DFT results

NO adsorbed on Al-terminated Ni2Al3(10-11) | r2SCAN+rVV10//rev-vdW-DF2 (remark: the same calculation in rev-vdW-DF2 missed its lab check on binding energies) | Gibbs free energy change on adsorption (harmonic) at 200 °C and 10 Pa: -3.11 eV | Gibbs free energy change on adsorption (harmonic) at 300 °C and 10 Pa: -2.85 eV | Gibbs free energy change on adsorption (harmonic) at 400 °C and 10 Pa: -2.59 eV
Si-terminated MoSi₂(10-11) slab (hexagonal bulk structure) with CH₂CHCHCH₂ adsorbed | r2SCAN+rVV10//rev-vdW-DF2 (remark: the same calculation in rev-vdW-DF2 missed its lab check on binding energies) | Gibbs free energy change on adsorption (harmonic) at 200 °C and 10 Pa: -0.37 eV | Gibbs free energy change on adsorption (harmonic) at 300 °C and 10 Pa: -0.09 eV | Gibbs free energy change on adsorption (harmonic) at 400 °C and 10 Pa: 0.19 eV